trigonal La₂H₂TeS [P3̄m1, #164] by r2SCAN → electron density of states mass 0.43 m_e, effective density of conduction states at 300 K 7e+18 per cm³, distance to the next conduction band 0.41 eV, hole mass 1.7 m_e, hole density of states mass 2.9 m_e, effective density of valence states at 300 K 1.3e+20 per cm³
BaGe2F6 [C2/c] by r2SCAN shifted to the HSE06 gap → refractive index at long wavelengths 1.66, electronic permittivity 2.77, refractive index at 589 nm 1.69, birefringence at long wavelengths 0.098, birefringence at 589 nm 0.118, Abbe number 32